- Na3Ca2EuBiSb2 (Amm2): r2SCAN+rVV10 volume 29 Å³ per atom
- ScRhCuIn (F-43m, no. 216): DFT-r2SCAN volume 16 Å³ per atom
- CuReO3F2 (P21/m, no. 11): DFT-r2SCAN volume 13 Å³ per atom
- MnGe2Cl6 (C2/m): r2SCAN+U+rVV10 volume 23 Å³ per atom
- CsMnGe2Br8 (P-1): r2SCAN+U+rVV10 volume 33 Å³ per atom
- Fe14AlGe (Cmmm, no. 65): DFT-r2SCAN volume 12 Å³ per atom
- BiTi2Se6 (C2/m, no. 12): r2SCAN+rVV10 volume 25 Å³ per atom
- Na3TlCe2Se6 (C2/m, no. 12): r2SCAN+rVV10 volume 27 Å³ per atom
- Eu2BiInO7 (Imma, no. 74): DFT-r2SCAN volume 14 Å³ per atom
- VRuIr2 (P4/mmm): DFT-r2SCAN volume 14 Å³ per atom
- Ba3Pd3Pt (C2/m): DFT-r2SCAN volume 28 Å³ per atom
- Y2IrSi (Amm2, no. 38): DFT-r2SCAN volume 22 Å³ per atom
- K6Co3Br14 (P3, no. 143): r2SCAN+U+rVV10 volume 32 Å³ per atom
- CaPdF5 (Immm, no. 71): DFT-r2SCAN volume 16 Å³ per atom
- YPd4In6 (I-42m): DFT-r2SCAN volume 22 Å³ per atom
- (NH4)2CrF5 (Pnma): r2SCAN+U+rVV10 volume 8 Å³ per atom